At the HISS level, ordered CdS0.25Te0.75 [#31] shows a hole effective mass m_h* harmonically averaged over directions of 0.351 m0.
According to LDA, CdCN2 [#119] (remark: without LO-TO splitting) has a maximum zone-center phonon frequency (no LO-TO splitting) of 2100 cm-1.
According to HSEsol, Nb3TiMo4 intermetallic [#123] has a calculated VBM–CBM gap of 0.00 eV.
According to PBEsol, AuAsO2 [#11] (biaxially strained by -1.6% in the (001) plane) (remark: without LO-TO splitting) has a maximum zone-center phonon frequency (no LO-TO splitting) of 641 cm-1.
According to r2SCAN, Hg3ZnSeTe3 [#25] has a wavenumber of the lowest-lying optical phonon at the Brillouin zone centre (negative if imaginary) of 17.04 cm-1.
At the LDA level, ordered AuBr0.5I0.5 [#113] (at 2 GPa) shows a wavenumber of the lowest-lying optical phonon at the Brillouin zone centre (negative if imaginary) of 21.72 cm-1.
According to PBEsol, ScIn3O6 (scandium indium oxide) [#146] has an electron effective mass of 0.27 m0.
At the r2SCAN+D3(BJ) level, SiTeS [#46] shows a Te–neighbour distance averaged over the 2 closest atoms of 2.499 Å.
At the PET-OMAD-S (machine-learned potential) level, BaCdGa intermetallic [#194] shows a V/N of 29.6 Å^3/atom.
At the r2SCAN+D3(BJ) level, ScSI [#166] shows a hole effective mass m_h* harmonically averaged over directions of 0.753 m0.
According to r2SCAN, B2NP [#115] (at 2 GPa) (remark: without LO-TO splitting) has a maximum zone-center phonon frequency (no LO-TO splitting) of 928 cm-1.
According to DD-r2SCANH+SOC, SrLaAuS3 (strontium lanthanum gold sulfide) [#63] has a calculated VBM–CBM gap of 2.84 eV.
According to r2SCAN, Cs2HfF6 [Fm-3m] has a calculated VBM–CBM gap of 8.35 eV.
According to HSE06, Ni3InN (nickel indium nitride) [#221] has a calculated VBM–CBM gap of 0.00 eV.
According to PET-OMat-S (machine-learned potential), CuInO2 (copper indium oxide) [#166] (cell parameters taken from CuTlO2) has a wavenumber of the lowest-lying optical phonon at the Brillouin zone centre (negative if imaginary) of 118.0 cm-1.
According to HISS, Ti4ZnCoN2 [Amm2] (-1.2% biaxial strain in the (010) plane) has a calculated VBM–CBM gap of 0.00 eV.